{"compound": "Mn4FePtNi4", "space_group": "P4mm, No. 99", "method": "GGA-PBEsol", "remark": "without LO-TO splitting", "highest optical phonon frequency at Γ [cm-1]": 291}
{"compound": "MoReS4", "space_group": "P21/m", "system": "at 8 GPa", "method": "DFT-LDA", "electronic density of states near the Fermi level (within about 0.4 eV) [states/eV per atom]": 0.300}
{"compound": "Hf2TiPtSe8", "space_group": "P2/m, No. 10", "system": "at 2 GPa", "method": "rev-vdW-DF2", "cell volume per atom [Å³/atom]": 22.0}
{"compound": "Ti7W6O30", "space_group": "P3, No. 143", "method": "GGA-PBEsol", "lowest zone-center optical phonon frequency (negative if imaginary) [cm-1]": 43.37}